Calculations on gaseous Se(OEt)2 (name: diethoxoselenium) with ωB97M-V//ωB97X-D3(BJ) yield a Se 4p contribution to the orbital from which the electron is removed in vertical ionisation of 83 %, an O 2p contribution to the orbital from which the electron is removed in vertical ionisation of 11 % and an RMS radius of the orbital vacated by vertical ionization of 1.5 Å.
With ωB97M-V//ωB97X-D3(BJ), we obtain for gaseous Se(NH2)(OiPr) (name: amido(isopropoxo)selenium) a Se 4p contribution to the orbital from which the electron is removed in vertical ionisation of 86 %, an O 2p contribution to the orbital from which the electron is removed in vertical ionisation of 7 % and an RMS radius of the orbital vacated by vertical ionization of 1.5 Å.
Calculations on gaseous SeEtCl (name: chloro(ethyl)selenium) with ωB97M-V//ωB97X-D3(BJ) yield a Se 4p contribution to the orbital from which the electron is removed in vertical ionisation of 80 %, a Cl 3p contribution to the orbital from which the electron is removed in vertical ionisation of 15 % and an RMS radius of the orbital vacated by vertical ionization of 1.6 Å.
Calculations on gaseous Se(CF3)Cl (name: chloro(trifluoromethyl)selenium) with ωB97M-V//ωB97X-D3(BJ) yield a Se 4p contribution to the orbital from which the electron is removed in vertical ionisation of 75 %, a Cl 3p contribution to the orbital from which the electron is removed in vertical ionisation of 21 % and an RMS radius of the orbital vacated by vertical ionization of 1.6 Å.
Calculations on gaseous Se(OH)(OMe) (name: hydroxo(methoxo)selenium) with ωB97M-V//ωB97X-D3(BJ) yield a Se 4p contribution to the orbital from which the electron is removed in vertical ionisation of 84 %, an O 2p contribution to the orbital from which the electron is removed in vertical ionisation of 11 % and an RMS radius of the orbital vacated by vertical ionization of 1.5 Å.
With ωB97M-V//ωB97X-D3(BJ), we obtain for gaseous Se(NH2)(NEtMe) (name: amido(ethylmethylamido)selenium) a Se 4p contribution to the orbital from which the electron is removed in vertical ionisation of 92 % and an RMS radius of the orbital vacated by vertical ionization of 1.5 Å.
With ωB97M-V//ωB97X-D3(BJ), we obtain for gaseous Se(OMe) (name: methoxoselenium) a Se 4p contribution to the orbital from which the electron is removed in vertical ionisation of 92 %, an O 2p contribution to the orbital from which the electron is removed in vertical ionisation of 5 % and an RMS radius of the orbital vacated by vertical ionization of 1.4 Å.
Calculations on gaseous SeH(OEt) (name: ethoxohydridoselenium) with ωB97M-V//ωB97X-D3(BJ) yield a Se 4p contribution to the orbital from which the electron is removed in vertical ionisation of 88 %, an O 2p contribution to the orbital from which the electron is removed in vertical ionisation of 8 % and an RMS radius of the orbital vacated by vertical ionization of 1.5 Å.
With ωB97M-V//ωB97X-D3(BJ), we obtain for gaseous SeF2 (name: selenium difluoride) a Se 4p contribution to the orbital from which the electron is removed in vertical ionisation of 82 %, a F 2p contribution to the orbital from which the electron is removed in vertical ionisation of 17 % and an RMS radius of the orbital vacated by vertical ionization of 1.4 Å.